{"compound": "body-centered cubic platinum", "method": "MACE-MPA-0 (machine-learned potential)", "remark": "doubtful: the cell is unstable against strain in DFT", "elastic modulus C11 [GPa]": 215.1, "elastic modulus C12 [GPa]": 296.7, "elastic modulus C44 [GPa]": 115.4}
{"compound": "NaLiGeTeO6", "space_group": "R3", "method": "PBEsol", "V/N [Å^3/atom]": 11.7}
{"compound": "ZrTa3Ge2", "space_group": "Fmm2, no. 42", "method": "PET-OMAD-S (machine-learned potential)", "arithmetic mean of the Voigt and Reuss shear moduli [GPa]": 89.70, "Young's modulus (Voigt–Reuss–Hill average) [GPa]": 229.1, "νH": 0.277, "polycrystalline longitudinal sound velocity [km s⁻¹]": 4.808, "transverse elastic wave velocity in the polycrystal [km s⁻¹]": 2.671, "Debye temperature (elastic) [K]": 343.4}
{"compound": "CrRh3", "space_group": "Pm-3m", "system": "+1% biaxial strain in the (001) plane", "method": "r²SCAN", "calculated E_gap [eV]": 0.00}
{"compound": "ZrSnSe4", "space_group": "P2/m, no. 10", "method": "LDA", "remark": "doubtful: it includes the strain energy of another functional's geometry", "E_f [eV atom⁻¹]": -0.77}
{"compound": "Y2CoCrO6", "space_group": "R-3, no. 148", "system": "fixed La2CoCrO6 cell", "method": "r²SCAN", "largest atomic spin magnetic moment [Bohr magnetons]": 2.651}
{"compound": "LiAgSO4", "space_group": "I-4, no. 82", "method": "HSE06+BSE", "binding energy of the lowest Q = 0 exciton [eV]": 1.962, "refractive index at λ = 589 nm from the Bethe–Salpeter equation": 1.665}
{"compound": "NdGaO3 (neodymium gallium oxide)", "space_group": "Pnma, no. 62", "method": "PBEsol", "a [Å]": 5.509, "unit-cell edge length b [Å]": 7.666, "lattice parameter c [Å]": 5.406, "D_calc [g/cm³]": 7.621, "average nearest-neighbor distance ⟨dNN⟩ [Å]": 2.048, "shortest Nd–X distance (X in the first shell) [Å]": 2.337, "experiment": "a = 3.841 Å (perovskite, pseudocubic lattice parameter, on the paper's own axes), density 7.561 g/cm³ (perovskite, from unit-cell volume)"}
{"compound": "VPt2S2Se4", "space_group": "P-3m1, no. 164", "system": "magnetic moments reversed on every other (10-10) plane", "method": "r2SCAN+D3(BJ)", "calculated E_gap [eV]": 0.00}
{"compound": "Co2PtAl4", "space_group": "R-3m, no. 166", "method": "MACE-MPA-0 (machine-learned potential)", "E_f [eV atom⁻¹]": -0.63}
{"compound": "Sr2BiTaO6", "space_group": "Fm-3m", "method": "HSE06", "D_calc [g/cm³]": 7.149, "average nearest-neighbor distance ⟨dNN⟩ [Å]": 2.210, "a [Å]": 8.501, "mean bond length between the Sr site and its 12 nearest neighbours [Å]": 3.009}
{"compound": "Ag2HgSiSe2Te2", "space_group": "Pm, no. 6", "method": "PET-MAD-S 1.6 (machine-learned potential)", "bulk modulus B [GPa]": 42}